Computed values

LDA run on CdI2-type vanadium diiodide, +3% uniaxial strain along [1-100] finished: max. atomic spin moment m_s = 2.488 μB, strain energy E_s = 4.675 meV atom⁻¹, σ (uniaxial, tension positive) = 1.731 GPa